{"formula": "bare CoSi2(111), ending in a Si-Co-Si trilayer", "case": "ordered monolayer of the thiol C18H38S (R-SH → RS* + ½ H2, R = octadecyl), 5.47 molecules per nm², 2 per cell", "xc": "rev-vdW-DF2", "remark": "this kind of calculation missed its lab check; such tilts were far too large", "mean tilt angle θ of the tails relative to the surface normal [deg]": 36.5}